Q: What does B3LYP-D4/C-PCM give for silicon–hydrogen bond hydrolysis by liquid water for silicon modeled as a Si(SiH$_{3}$)$_{2}$F-H cluster (neat H₂O, associative path, 3 added explicit H₂O) (remark: this method missed its lab check)?
A: The G(top) − G(bottom) at 25 °C for the two points that set the ωB97M-V barrier is 81.9 kJ/mol.

Task: estimate the r2SCAN on HSE06 geometries result for an Al substitutional on La (AlLa) in hexagonal lanthanum(III) oxide (charge -1, spin 1/2, about Cs symmetry, nucleus: La with 7 O at 2.35 to 2.70 Å, 6.81 Å from the atom with the most spin) (remark: the cell is far too small for this state).
Answer: Voronoi atomic spin population ρ 0.004 electrons

Task: estimate the ωB97X-D3(BJ) result for gaseous Htfac⁺ (doublet, rearranged, cation of: trifluoroacetylacetone (enol)).
Answer: lowest Hirshfeld partial charge on any F atom -0.06 e, maximum Hirshfeld atomic charge q$_{max}$(F) -0.03 e and integrated spin density on each F atom (Hirshfeld partitioning) 0.00

Q: What does r2SCAN meta-GGA give for a Zn atom (bonded to 4 O; 3.41 Å from the defect) at interstitial H (charge +1; as a hydroxyl; nearest metals Ga at 2.4 Å, Zn at 2.5 Å, Zn at 2.6 Å, In at 2.9 Å and Zn at 2.9 Å) in amorphous InGaZnO$_{4}$ cooled from the melt at 270 K/ps (remark: not checked against measurements; a learned potential made the glass; includes a lasting rearrangement of the glass; without the cell's charged background, about 0.2 eV higher per unit of positive charge; with the core hole its sign may differ)?
A: The initial-state Zn 1s core-level binding energy shift relative to the Zn average in the defect-free film is 0.07 eV and the initial-state Zn 1s core-level binding energy shift relative to the same atom in the defect-free structure is 0.03 eV.

Q: What does harmonic transition-state theory on r2SCAN+rVV10//rev-vdW-DF2 give for *SiI$_{2}$N(C(CH$_{3}$)(NCH$_{3}$))(CH$_{3}$) → *SiIN(C(CH$_{3}$)(NCH$_{3}$))(CH$_{3}$) + *I on CoSi(100) (Co/Si-term.) (remark: the same calculation in rev-vdW-DF2 missed its lab check on barriers; an adsorbate has partly split; close to its periodic image, so may depend on the cell's size; the saddle has no imaginary mode on a rigid slab; the slab's lower magnetic state isn't used)?
A: The log10 k$_{b}$ (s⁻¹ per site, unit coverages) at 300 °C is 7.7.

Q: What does scalar-relativistic r2SCAN give for the Sc–Ru pair (neutral atoms, isolated) (lowest-energy electronic state found)?
A: The highest occupied molecular orbital energy at a separation of 1.2 Å is -2.96 eV, the highest occupied molecular orbital energy at a separation of 1.3 Å is -2.96 eV, the highest occupied molecular orbital energy at a separation of 1.4 Å is -3.07 eV, the highest occupied molecular orbital energy at a separation of 1.5 Å is -3.24 eV, the highest occupied molecular orbital energy at a separation of 1.6 Å is -3.43 eV and the highest occupied molecular orbital energy at a separation of 1.8 Å is -3.57 eV.

Q: What does ωB97M-V//ωB97X-D3(BJ) give for anion dissociation (CHFBr⁻ → CHBr⁻ + F, gas phase) (remark: not checked against measurements)?
A: The D(0 K) is 4.79 eV.

Q: What does LAK give for Ni4 Si1 Y1 [Cmmm, #65] (r²SCAN geometry, c < a < b setting)?
A: The (ρ₀λ)_a, constant mean free path is 15.2 ×10⁻¹⁶ Ω m², the ρ₀λ product along b (constant mean free path approximation) is 9.51 ×10⁻¹⁶ Ω m², the product of bulk resistivity and electron mean free path for current along c, with constant mean free path is 10.6 ×10⁻¹⁶ Ω m² and the resistivity times electron mean free path (same λ for all states, from the directional mean of the conductivity) is 11.3 ×10⁻¹⁶ Ω m².

Task: estimate the RPBE//r2SCAN+rVV10 result for the ligand transfer F* + Si(CH3)4 → CH3* + SiF(CH3)3, which hands CH3 to a top Al atom (originally bonded to 2 O and 2 F) on fluorinated α-Al$_{2}$O$_{3}$(0001) with 10.2 F/nm² (1.37 nm² surface cell) (remark: r2SCAN+rVV10 missed its lab check on barriers; a higher saddle may lie on the way; the starting site has a lower form).
Answer: activation energy from the adsorbed state 1.35 eV, ΔE$_{TS}$ (relative to the separated reactants) 1.75 eV, reverse activation energy from the adsorbed products 1.24 eV and effective activation energy E$_{a}$,eff (largest uphill climb from any state to a later one, desorption included) 1.75 eV

Task: estimate the r2SCAN + a Boltzmann size-effect model result for hexagonal magnesium diboride ((0001)-oriented single crystal, current direction [11$\bar{2}$0], completely diffuse boundary scattering at the surfaces) (remark: not checked against measurements; its bulk resistivity comes from a calculation that missed its lab check).
Answer: 295 K resistivity of a 5 nm-thick film 14.9 μΩ cm, 295 K resistivity of a 10 nm-thick film 11.4 μΩ cm and 295 K resistivity of a 20 nm-thick film 9.10 μΩ cm

Task: estimate the DFT (PBEsol) result for monoclinic P21/c ZrO$_{2}$ with 6.25% cation-site Sr doping and 3.12% of O sites vacant for charge compensation (in-plane lattice fixed to the polar phase's (001) plane at 0% biaxial strain, most stable orientation of this phase, one Zr$_{30}$Sr$_{2}$O$_{62}$ special quasirandom structure) (remark: not checked against measurements).
Answer: shortest lattice parameter of the pseudocubic cell 5.056 Å, intermediate pseudocubic lattice parameter 5.279 Å and longest pseudocubic lattice parameter 5.318 Å

Task: estimate the r2SCAN with spin–orbit coupling + Boltzmann transport with a constant relaxation time result for Heusler Cu2HfAl [Fm-3m] (r2SCAN structure) (remark: the same calculation in r2SCAN missed its lab check on Hall coefficients for a constant mean free path).
Answer: ordinary R$_{H}$ at 295 K (low-field limit, negative if electron-like) -2.23 ×10⁻¹⁰ m³/C

Task: estimate the RPBE//rev-vdW-DF2 result for the reaction Ru(EtCp)(dmpd)* → Ru(CH3C(CH)CHC(CH2)CH3)(EtCp)* + H* on Ru(0001) precovered with 0.6 (EtCp) per nm² (1.59 nm² cell, dmpd: 2,4-dimethylpentadienyl) (remark: the reactant is unbound in this method, so this means little).
Answer: transition-state energy relative to the adsorbed reactant 1.34 eV

Q: What does rev-vdW-DF2 give for the loss of one H atom from adsorbed AlH(CH$_{3}$)$_{2}$Cl to the Al/Rh-terminated RhAl(110) surface, leaving Al(CH$_{3}$)$_{2}$Cl* and H* (remark: this method puts whole depositions too far uphill; a bond is so stretched that an adsorbate may be little more than its pieces)?
A: The ΔE$_{rxn}$ (species adsorbed separately) is -0.01 eV.

Q: What does scalar-relativistic r2SCAN give for the S–Kr pair (neutral atoms, isolated) (ΔE = E$_{pair}$ − ΣE_atom, lowest electronic state identified) (remark: not checked against measurements)?
A: The interatomic potential energy U(r) at r = 0.5 Å is 1156.1 eV, the interatomic potential energy U(r) at r = 0.6 Å is 647.5 eV, the interatomic potential energy U(r) at r = 0.7 Å is 395.2 eV, the interatomic potential energy U(r) at r = 0.8 Å is 258.9 eV, the interatomic potential energy U(r) at r = 0.9 Å is 174.4 eV and the interatomic potential energy U(r) at r = 1 Å is 117.2 eV.

Q: What does transition-state theory on rev-vdW-DF2//r2SCAN+rVV10 (no better than guessing on published processes) give for the initial uptake of HfCl4 after the inhibitor trimethoxy(propyl)silane (100 Pa; a full layer wherever it stays) on bare Cu(111) versus amorphous SiO2 with 4.1 OH per nm² (precursor at 10 Pa) (remark: this method missed its lab check on sticking probabilities; first steps on ideal surfaces, not a film's selectivity; one patch of a glass that a learned potential made; the limits are for a further step that takes 1 s or no time; the slab has a lower form; this approach missed its lab check on selectivity)?
A: The lower bound on log10(r$_{uptake}$ on Cu(111) / r$_{uptake}$ on SiO$_{2}$) at 150 °C is -8.7, the lower bound on log10(r$_{uptake}$ on Cu(111) / r$_{uptake}$ on SiO$_{2}$) at 250 °C is -9.8, the lower bound on log10(r$_{uptake}$ on Cu(111) / r$_{uptake}$ on SiO$_{2}$) at 350 °C is -10.1, the maximum log10 ratio of uptake rates, Cu(111) over SiO$_{2}$, at 150 °C (upper bound) is 0.1, the maximum log10 ratio of uptake rates, Cu(111) over SiO$_{2}$, at 250 °C (upper bound) is 0.4 and the maximum log10 ratio of uptake rates, Cu(111) over SiO$_{2}$, at 350 °C (upper bound) is 0.9.

Q: What does transition-state theory on HSE06-D3(BJ)//r2SCAN+rVV10 with a ωB97M-V cluster correction give for the reaction Cl* + H* → HCl(g) (recombinative desorption) at the two atoms of one dimer (Ge-Cl and Ge-H) on otherwise H-covered Si(001)-2×1, with its top two layers of Ge (2.36 nm² cell) (remark: r2SCAN+rVV10 missed its lab check on barriers; the products lie above the transition state)?
A: The base-10 logarithm of the barrier-crossing rate constant in s⁻¹ at 400 °C is -1.5, the base-10 logarithm of the barrier-crossing rate constant in s⁻¹ at 600 °C is 1.9, the base-10 logarithm of the barrier-crossing rate constant in s⁻¹ at 800 °C is 4.0 and the base-10 logarithm of the barrier-crossing rate constant in s⁻¹ at 1000 °C is 5.5.

Task: estimate the r2SCAN+rVV10 result for Cu_5 cluster on Si(100)-(2×1) with Cl on both dimer atoms, one apiece (most stable structure located, not reacted with the substrate) (remark: this method missed its lab check; an atom lies within the surface; rests on an intact structure that is metastable against reacting with the surface).
Answer: average adatom–adatom binding energy per atom of the cluster, isolated-adatom reference (positive = attractive) 0.66 eV, E$_{detach}$ (one atom to an isolated adatom) 0.92 eV, E$_{form}$ per atom (vs. bulk metal) 1.26 eV, binding energy per atom relative to free atoms (positive = bound) 2.88 eV and ΔE of fission into supported clusters of size 3 and 2 1.05 eV

Q: What does HSE06 on r2SCAN geometries give for an O atom (bonded to 2 Ga and 1 Zn; 3.82 Å from the defect) at interstitial H (charge +1; as a hydroxyl; nearest metals Ga at 2.4 Å, In at 2.6 Å, In at 2.7 Å, In at 2.9 Å and In at 3.0 Å) in amorphous mixed oxide of indium, gallium and zinc in the atomic proportions 1:2:1 (remark: such values missed their lab check; a learned potential made the glass)?
A: The ¹⁷O C_Q is 5.34 MHz.

Q: What does rev-vdW-DF2 give for SiH adlayer on the Si-terminated NbSi$_{2}$ (10$\bar{1}$2) facet (surface cell area 1.53 nm²) (remark: not checked against measurements)?
A: The E$_{form}$ per adsorbate (mean, 0.7 nm⁻², reference states SiH$_{4}$(g), H$_{2}$(g)) is -0.79 eV, the E$_{form}$ per adsorbate (mean, 2.0 nm⁻², reference states SiH$_{4}$(g), H$_{2}$(g)) is -0.84 eV, the E$_{form}$ per adsorbate (mean, 3.9 nm⁻², reference states SiH$_{4}$(g), H$_{2}$(g)) is -0.82 eV, the E$_{form}$ per adsorbate (mean, 5.9 nm⁻², reference states SiH$_{4}$(g), H$_{2}$(g)) is -0.70 eV, the E$_{form}$ per adsorbate (mean, 7.8 nm⁻², reference states SiH$_{4}$(g), H$_{2}$(g)) is -0.57 eV and the E$_{form}$ per adsorbate (mean, 9.8 nm⁻², reference states SiH$_{4}$(g), H$_{2}$(g)) is -0.48 eV.

Q: What does rev-vdW-DF2 give for the reaction SiC* → C* + Si* on Al/Ni-terminated NiAl(110) (remark: this method missed its lab check)?
A: The transition-state energy relative to the adsorbed reactant is 0.76 eV.

Task: estimate the ωB97M(2)//PBE0-D3(BJ) result for the gas-phase reaction CuCl(PMe3) → CuCl + PMe3 (remark: this method missed its lab check).
Answer: bond dissociation enthalpy at 298 K 241.2 kJ/mol

Task: estimate the r2SCAN meta-GGA result for O interstitial in amorphous In$_{2}$O$_{3}$ (charge 0, as a peroxide ion, with O bonded to In at 2.17 Å, In at 2.46 Å, In at 2.46 Å, and O bonded to In at 2.12 Å, In at 2.22 Å) (remark: a learned potential made the glass).
Answer: O–O bond distance 1.496 Å, wavenumber of the highest harmonic normal mode of the defect in a frozen host 858 1/cm and ⟨q$_{Bader}$⟩ of those O atoms -0.72 e

Task: estimate the scalar-relativistic r2SCAN result for the Be–K pair (neutral atoms, isolated) (lowest-energy electronic state found).
Answer: highest occupied molecular orbital energy at a separation of 0.7 Å -2.94 eV, highest occupied molecular orbital energy at a separation of 0.8 Å -4.07 eV, highest occupied molecular orbital energy at a separation of 0.9 Å -3.69 eV, highest occupied molecular orbital energy at a separation of 1 Å -3.57 eV, highest occupied molecular orbital energy at a separation of 1.1 Å -2.76 eV and highest occupied molecular orbital energy at a separation of 1.2 Å -2.84 eV

Q: What does PBEsol (partly with r2SCAN force constants) + T-matrix and Boltzmann transport give for a W substitutional on Ga (WGa) in cubic gallium monophosphide (defect density 1e20 cm-3, +1 charge state, 2 unpaired spins, electron-phonon scattering not included) (remark: the same calculation in r2SCAN missed its lab check on dopants that give free carriers; the defect's scattering is probably a little low; leaves out scattering by the defect's spin or reorientation; from a small supercell, whose images affect the defect strongly)?
A: The lattice thermal conductivity (LTC) at T = 200 K is 46.7 W m⁻¹ K⁻¹, the lattice thermal conductivity (LTC) at T = 400 K is 26.6 W m⁻¹ K⁻¹ and the lattice thermal conductivity (LTC) at T = 600 K is 19.2 W m⁻¹ K⁻¹.

Task: estimate the scalar-relativistic CCSD(T) result for the Ar–Ta pair (neutral atoms, isolated) (ΔE = E$_{pair}$ − ΣE_atom, lowest electronic state identified) (remark: not checked against measurements; lacks spin-orbit coupling, which matters here).
Answer: interatomic potential energy U(r) at r = 1 Å 142.2 eV, interatomic potential energy U(r) at r = 1.1 Å 94.22 eV, interatomic potential energy U(r) at r = 1.2 Å 63.04 eV, interatomic potential energy U(r) at r = 1.3 Å 42.81 eV, interatomic potential energy U(r) at r = 1.4 Å 29.23 eV and interatomic potential energy U(r) at r = 1.5 Å 20.00 eV

Task: estimate the LAK on r2SCAN geometries result for an O atom (bonded to 1 In, 1 Ga and 1 Zn; 3.07 Å from the defect) at interstitial H (charge -1; as H on metal; nearest metals Zn at 1.6 Å, Ga at 2.6 Å, Ga at 2.7 Å, Ga at 3.1 Å and Ga at 3.1 Å) in amorphous mixed oxide of indium, gallium and zinc in the atomic proportions 2:3:1 (remark: such values missed their lab check; a learned potential made the glass; usually not the lowest form at this charge).
Answer: ¹⁷O C_Q -4.61 MHz

Task: estimate the r2SCAN+rVV10 result for the reaction H2(g) → H* + H* (dissociative adsorption) at the two atoms of one dimer (bare As and bare As) on clean GaAs(001)-c(4×4)β surface (middle dimer of the dimer group, 1.28 nm² slab cell) (remark: this method missed its lab check on barriers; other bonds change too).
Answer: E$_{a}$,rev 0.93 eV

Task: estimate the r2SCAN+rVV10 result for the reaction N-H* + MoCl5 → N-MoCl4* + HCl at a full inhibitor layer of benzoic acid (bound by PhCOOH + NH2* → C7H5O2* + NH3; 4.3 per nm²) on a-Si$_{3}$N$_{4}$ slab terminated by NH$_{2}$ (4.3 nm⁻²) and NH (4.3 nm⁻²) (1.16 nm² supercell) (remark: not checked against measurements; its edge-sharing tetrahedra may be unusually reactive; one patch of a glass that a learned potential made; the slab has a lower form).
Answer: ΔE$_{rxn}$ (separated reactants → separated products) 1.82 eV

Q: What does B2GP-PLYP-D3(BJ)//ωB97X-D3(BJ) give for gaseous Rh(CO)(CNMe) (name: carbonyl(methyl isocyanide)rhodium) (remark: not checked against measurements; a ground state's spin is unsure)?
A: The adiabatic ionization potential is 7.00 eV.

Task: estimate the r2SCAN meta-GGA result for a free-standing (110) slab, 0.91 nm thick, of tungsten silicide (WSi$_{2}$) [I4/mmm, #139] (d = 4 ML, current parallel to [1$\bar{1}$$\bar{1}$], T = 300 K) (remark: not checked against measurements).
Answer: ballistic Landauer conductance per unit width at μ − E$_{F}$ = -0.2 eV 8.80 G₀/nm, ballistic Landauer conductance per unit width at μ − E$_{F}$ = -0.1 eV 7.77 G₀/nm, ballistic Landauer conductance per unit width at μ − E$_{F}$ = +0.1 eV 5.03 G₀/nm and ballistic Landauer conductance per unit width at μ − E$_{F}$ = +0.2 eV 3.69 G₀/nm

Q: What does ωB97M-V/SMD//B3LYP-D4 with 12 explicit outer waters give for aqueous-phase [FeF(OH)(H$_{2}$O)$_{4}$]+ (sextet state, octahedral geometry)?
A: The total intrinsic atomic orbital (IAO) charge on the outer waters is 0.44 e.